In-Ga-Zn oxide (amorphous, 2:1:1 metal atomic ratio), O atom (bonded to 4 In; 2.60 Å from the defect) at interstitial H (charge +1; as a hydroxyl; nearest metals In at 2.5 Å, In at 2.5 Å, Ga at 2.5 Å, Ga at 2.5 Å and In at 2.9 Å) by LAK on r²SCAN geometries (remark: such values missed their lab check; a learned potential made the glass) => quadrupole coupling C_Q of ¹⁷O 3.08 MHz
3C-silicon carbide in F-43m, B(C)-B(Si), 3C polytype, charge -1, spin 1/2, about C3v symmetry, nucleus: B with 3 Si at 1.93 Å and 1 B at 2.06 Å, part of the defect and with the most spin by r²SCAN on HSE06 geometries => quadrupole coupling eQVzz/h of ¹¹B 2.52 MHz, net spin on the atom (in its Voronoi cell) 0.373 electrons
hydroxylated α-Al2O3(0001), with 15.3 bridging OH per nm², reaction O-H* + Ge(OEt)4 → O-Ge(OEt)3* + EtOH (first ligand exchange), 1.37 nm² cell by transition-state theory on HSE06-D3(BJ)//r²SCAN+rVV10 (remark: r2SCAN+rVV10 missed its lab check on barriers) => log10 of the rate constant of crossing the barrier in s⁻¹ (from the adsorbed state, 100 °C) 8.8, log10 of the rate constant of crossing the barrier in s⁻¹ (from the adsorbed state, 200 °C) 9.6, log10 of the rate constant of crossing the barrier in s⁻¹ (from the adsorbed state, 300 °C) 10.1, log10 of the rate constant of crossing the barrier in s⁻¹ (from the adsorbed state, 400 °C) 10.5
wurtzite aluminum nitride, Ga(Al)-Ti(Al), charge 0, spin 1/2, about C1 symmetry, nucleus: Al with 4 N at 1.87 to 1.90 Å, 3.15 Å from the atom with the most spin by DD-PBE0 on HSE06 geometries => quadrupole coupling eQVzz/h of ²⁷Al 1.80 MHz, net spin on the atom (in its Voronoi cell) 0.004 electrons
hydroxylated α-cristobalite SiO2(101) (single silanols, 4.9 OH/nm²), band of the Si-O stretch of OH bonded to Hf and Si (one mode per cell) at the reacting site before the step O-HfCl3* + iPrOH → O-HfCl2(OiPr)* + HCl (earlier: HfCl4 binds at O-H and loses Cl as HCl), 1.6 nm² per periodic cell by PBEsol => mean length of the stretching bonds 1.685 Å
monoclinic hafnium oxide, In(Hf)-Zr(Hf), charge 0, spin 1/2, about C1 symmetry, nucleus: O with 2 Hf at 2.03 to 2.08 Å and 1 In at 2.09 Å, 2.72 Å from the atom with the most spin by HSE06 => principal ¹⁷O hyperfine value (smallest in size) -1.16 MHz, principal ¹⁷O hyperfine value (middle in size) -1.17 MHz, principal ¹⁷O hyperfine value (largest in size) -17.3 MHz, core-polarization part of the isotropic ¹⁷O hyperfine coupling 4.39 MHz
breaking of the silicon-silicon bond in SiF3-SiH2F (a molecular model of silicon) by the HF2⁻ ion in water, associative pathway, 3 additional explicit waters, etchant concentration 1 mol/L by DLPNO-CCSD(T)/CBS//B3LYP-D4 plus ωB97M-V/SMD solvation (remark: this method missed its lab check) => Gibbs energy barrier at 25 °C (largest rise from the reactants or any minimum reached first) 65.5 kJ/mol, log10 of the Eyring rate per bond in s⁻¹ (25 °C, 1 mol/L of etchant) 1.3
interstitial fluorine near the interface between amorphous HfO2 and the underlying amorphous InGaZn4O7, depth of 0.4 Å in amorphous InGaZn4O7 from interface 2, 2 Hf neighbor(s) in charge state +1, 1 Hf neighbor(s) in charge state -1 by r²SCAN (remark: one site in one model; the glass itself may hold the carrier; includes a wider rearrangement of the stack; involves a charge at which the stack's own anions bond to each other; the defect moves or rebonds away from this site; its depth differs with its charge; the same calculation in HSE06 missed its lab check) => transition level above valence band of amorphous InGaZn4O7 (+1/-1) 0.78 eV